First-principles data

* Ta₃W₂V (space group P4/mmm, tetragonal): GGA-PBEsol volume per atom 16.2 Å³/atom
* Ta2Ag (space group P4/nmm): r²SCAN formation energy 0.15 eV per atom
* TiTa₂ (space group I4/mmm, tetragonal): N12 N(E) within ~0.2 eV of E_F 1.852 states/eV per atom, average Fermi velocity 3.398 10⁵ m/s, isotropically averaged Drude plasma energy 6.699 eV, intraband plasma frequency ω_p (E ∥ ab) 7.076 eV, ω_p ∥ c 5.873 eV, direction-averaged ρλ 4.539 10⁻¹⁶ Ω m²
* ScIr₂In (space group Fm3̄m, cubic): HISS N(E) within ~0.2 eV of E_F 0.086 states/eV per atom